{"compound": "Nb₃Sc₄Se", "space_group": "Cmmm", "method": "rev-vdW-DF2", "heat of formation [eV atom⁻¹]": 0.15}
{"compound": "CdPRb", "space_group": "P4/nmm", "method": "optPBE-vdW", "remark": "without LO-TO splitting", "ω_max(Γ) [1/cm]": 233}
{"compound": "AgAu₂In₂Sn₃", "space_group": "C222", "system": "on the lattice of Au2Ni3AgIn2", "method": "r2SCAN", "remark": "without LO-TO splitting", "ω_max(Γ) [1/cm]": 289}
{"compound": "LaPt₂Sc", "space_group": "Amm2", "method": "PBEsol", "volume per atom [A^3/atom]": 21.3}